Within r2SCAN, vacancy-assisted Sc migration in wolfram [Pm-3n] (on the W sublattice, in a pair with one W vacancy) is found to have a Bader charge of Sc (in the lowest state) of 1.51 e, a magnetic moment of Sc (in the lowest state) of 0 μB, a relaxation volume (in the lowest state) of -3.3 Å³ and a shortest Sc-W distance (in the lowest state) of 2.75 Å.

Within r2SCAN, vacancy-assisted Sc migration in hafnium diboride [P6/mmm] (on the Hf sublattice, in a pair with one Hf vacancy) is found to have a Bader charge of Sc (at the transition state) of 1.45 e, a magnetic moment of Sc (at the transition state) of 0 μB, a relaxation volume (at the transition state) of 3.2 Å³, a shortest Sc-B distance (at the transition state) of 2.43 Å and a shortest Sc-Hf distance (at the transition state) of 2.66 Å.